Simulation summary

Crystal & Space group & observed & Theory & Result \\
\hline
GeMg$_4$Nd$_3$ & I4/mcm, tetragonal & - & r²SCAN & mass density 4.55 g/cm³; energy relative to competing phases 185 meV atom⁻¹; density of states at the Fermi level 0.98 per eV per atom \\
Ag$_2$Ba$_4$O$_7$ & P2$_1$/c, monoclinic & - & r²SCAN+U & mass density 6.49 g/cm³; energy relative to competing phases -8 meV atom⁻¹ \\
BeF$_4$Sr & P2$_1$/c, monoclinic & - & r²SCAN+rVV10 & mass density 3.96 g/cm³; energy relative to competing phases -57 meV atom⁻¹; cohesive energy E$_c$ 5.52 eV/atom \\
Mg$_2$O$_3$V & P$\bar{3}$m1, trigonal & - & r²SCAN & mass density 4.34 g/cm³; energy relative to competing phases 10 meV atom⁻¹; cohesive energy E$_c$ 5.50 eV/atom \\
chalcopyrite As$_2$BeGe & - & - & r²SCAN+rVV10 & mass density 4.91 g/cm³; energy relative to competing phases -66 meV atom⁻¹; cohesive energy E$_c$ 3.76 eV/atom \\
Mg3Cu4Al2 & C2/m & - & r²SCAN & mass density 4.71 g/cm³; energy relative to competing phases -3 meV atom⁻¹; cohesive energy E$_c$ 3.33 eV/atom; density of states at the Fermi level 0.25 per eV per atom \\
β-ErLiO$_2$ & - & - & r²SCAN & mass density 6.87 g/cm³; energy relative to competing phases 13 meV atom⁻¹ \\
ReTi$_2$ & P$\bar{3}$m1, trigonal & - & r²SCAN & mass density 10.01 g/cm³; energy relative to competing phases 4 meV atom⁻¹; cohesive energy E$_c$ 5.98 eV/atom; density of states at the Fermi level 0.85 per eV per atom \\
CsI$_3$Sr & Cmcm, orthorhombic & CsI3Sr (Cmcm): density = 4.25 g/cm³ (single crystal, Eu-doped) & r²SCAN+rVV10 & mass density 4.28 g/cm³; energy relative to competing phases -2 meV atom⁻¹; cohesive energy E$_c$ 3.31 eV/atom \\
K2NiF4-type O$_4$Sr$_2$V & - & - & r²SCAN & mass density 5.27 g/cm³; energy relative to competing phases -8 meV atom⁻¹; cohesive energy E$_c$ 5.83 eV/atom; density of states at the Fermi level 0.26 per eV per atom \\
ilmenite-type CuO$_3$V & R$\bar{3}$, rhombohedral & - & r²SCAN+rVV10 & mass density 5.53 g/cm³; energy relative to competing phases -21 meV atom⁻¹; cohesive energy E$_c$ 5.49 eV/atom \\
Sc$_2$Y & R$\bar{3}$m, rhombohedral & - & r²SCAN & mass density 3.59 g/cm³; energy relative to competing phases 59 meV atom⁻¹; cohesive energy E$_c$ 4.00 eV/atom; density of states at the Fermi level 0.81 per eV per atom \\